Simulation summary

At the ωB97X-D3(BJ) level, gaseous Mg(SiMe3)Cl⁺ (doublet, cation of: chloro(trimethylsilyl)magnesium) shows a q_Hirshfeld(Mg) of 0.77 e, a Hirshfeld charge on the trimethylsilyl ligand of 0.52 e, a q_Hirshfeld(Cl) of -0.28 e, a Hirshfeld Nα − Nβ for the Mg atom of 0.33, a Hirshfeld spin density on the TMS ligand of 0.63 and a Hirshfeld Nα − Nβ for the Cl atom of 0.04. At the transition-state theory on r²SCAN+rVV10 with RPBE's prefactor level, an isolated Nb adatom at the A step of stepped Ni(111) (square microfacet) (remark: this method missed its lab check on barriers; the adatom is metastable, as it's lower once it enters or rearranges the surface) shows a jump rate per path over the step edge to the lower terrace at 25 °C of 0.0029 s⁻¹, a jump rate per path over the step edge to the lower terrace at 100 °C of 2.9 s⁻¹, a jump rate per path over the step edge to the lower terrace at 250 °C of 8100 s⁻¹ and a jump rate per path over the step edge to the lower terrace at 400 °C of 650000 s⁻¹.